A Zn atom (with a share of the trapped electrons; neighbours O at 1.87 and 1.95 Å; nearest metal Ga at 2.51 Å; 1.34 Å from the defect) at an O vacancy (charge 0; the missing O was bonded to 2 Ga and 1 Zn; nearest metals Zn at 1.3 Å, Ga at 1.6 Å, Ga at 1.7 Å, Ga at 3.5 Å and In at 3.8 Å) in low-density a-InGaZnO4 model with ρ = 4.75 g·cm⁻³ was studied in LAK on r²SCAN geometries (remark: such values missed their lab check; a learned potential made the glass), where its zinc-67 quadrupolar coupling C_Q equals 43.8 MHz and its asymmetry parameter of the nuclear quadrupole interaction equals 0.32.